Calculations on ordered Al$_{0.75}$In$_{0.25}$P$_{0.5}$As$_{0.5}$ (Fmm2, No. 42) with AM05 (remark: doubtful: it includes the strain energy of another functional's geometry) yield a formation energy referenced to the P$\bar{4}$m2 phases of In$_2$PAs and Al$_2$PAs of 3.501 meV atom⁻¹.